{"compound": "AlGa₄N₅", "space_group": "R3m", "method": "SevenNet-0+D3(BJ) (machine-learned potential)", "volume [Å³ per atom]": 11.3}
{"compound": "Mg6As3Bi", "space_group": "R-3m", "system": "+1.5% biaxial strain in the (0001) plane, other dimensions held", "method": "rSCAN", "density of states within about 0.2 eV of the Fermi level [states/eV per atom]": 0.089}
{"compound": "calcite-type InBO3", "space_group": "R-3c", "system": "-1.5% biaxial strain in the (0001) plane", "method": "HSE06@PBE", "calculated smallest direct gap [eV]": 5.305}
{"compound": "Al₄Co₃", "space_group": "Cm", "method": "PBEsol", "density of states within about 0.2 eV of the Fermi level [states/eV per atom]": 0.632}
{"compound": "NbSe₄W", "space_group": "C2/m", "system": "(100) in-plane biaxial strain of +2%, no out-of-plane cell relaxation", "method": "vdW-DF2", "remark": "doubtful", "density of states within about 0.4 eV of the Fermi level [states/eV per atom]": 0.473}
{"compound": "Co₂NiPt₃", "space_group": "C2/m", "system": "biaxial ε∥ = -1.5%, (001) plane", "method": "PBEsol", "lattice constant a [Å]": 13.50, "lattice constant b [Å]": 2.627, "lattice constant c [Å]": 4.544, "density [g/cm³]": 16.41, "mean distance to the nearest neighbour [Å]": 2.564, "shortest distance from Co to its first shell of neighbours [Å]": 2.556}
{"compound": "Cd₁₃Cs", "space_group": "Fm3̄c", "method": "PW91", "remark": "doubtful", "density of states within about 0.4 eV of the Fermi level [states/eV per atom]": 0.284}
{"compound": "Co₂RhW", "space_group": "P4/mmm", "system": "at the lattice parameters of TaRhCo₂", "method": "PBE", "Drude plasma energy (along c) [eV]": 4.035, "resistivity times mean free path, ρλ (mean over directions) [10⁻¹⁶ Ω m²]": 14.88, "resistivity times mean free path, ρλ (in the basal plane) [10⁻¹⁶ Ω m²]": 16.09, "resistivity times mean free path, ρλ (along c) [10⁻¹⁶ Ω m²]": 12.93}